Computed values

[GGA-PBEsol] germanium monosulfide (GeS), two-dimensional (2D) nanosheet: softest optical mode frequency at q = 0 (negative if unstable) = 83.14 cm-1
[PET-OMat-S (machine-learned potential)] ZrRuPtSi2 (space group No. 119): softest optical mode frequency at q = 0 (negative if unstable) = 87.23 cm-1